Formula & Symmetry & System & Method & Remark & Result \\
\hline
SrScOsO$_6$ & P312 & - & r²SCAN & - & field gradient Vzz (Os) 15.1 ×10²¹ V/m²; field gradient's asymmetry (Os) 0.07; quadrupole coupling size (Os) 313 MHz; highest NQR line (Os) 157 MHz \\
paraelectric barium monoaluminate & - & positive charge carriers (holes) & r2SCAN with spin–orbit coupling & - & highest power factor over relaxation time (300 K) 24 ×10¹⁰ W/(m K² s); highest power factor over relaxation time (600 K) 30 ×10¹⁰ W/(m K² s); highest power factor over relaxation time (900 K) 30 ×10¹⁰ W/(m K² s) \\
Ag$_3$InAl$_2$Se$_6$ & I$\bar{4}$ & vacancy on the Al sublattice (VAl), 2d site at (0, 0.5, 0.75) & HSE & - & transition level above valence band (0/-1) 0.68 eV; transition level below conduction band (0/-1) 1.13 eV \\
Ni$_3$P (trinickel phosphide) & Pnma & - & r²SCAN & - & width of hyperbolic range 0.00 eV \\
Zr3O3N2 & Cm & Nb on Zr's site, site 2a at 0.67 0 0.19, in the growth that favours it most & r2SCAN with HSE06 band edges & - & formation energy with Fermi level at valence band top (charge +1) -1.51 eV; formation energy with Fermi level at valence band top (charge 0) 1.58 eV; formation energy with Fermi level at valence band top (charge -1) 5.22 eV; formation energy with Fermi level at valence band top (charge -2) 9.13 eV; formation energy with Fermi level at valence band top (charge -3) 12.76 eV \\
Zr$_{75}$Ti$_{18}$Si$_7$ metallic glass & - & - & r²SCAN & a learned potential made the glass & Young's modulus 63.328 GPa \\
C$_{24}$H$_{18}$N$_6$ & P$\bar{1}$ & - & r2SCAN+rVV10 shifted to the HSE06 gap & - & refractive index at 589 nm 2.39 \\
K$_2$Al$_2$Sb$_2$O$_7$ & P$\bar{3}$m1 & temp. 300 K & r²SCAN & - & median free path (heat carriers) 6.9 nm; median lifetime (heat carriers) 2.3 ps \\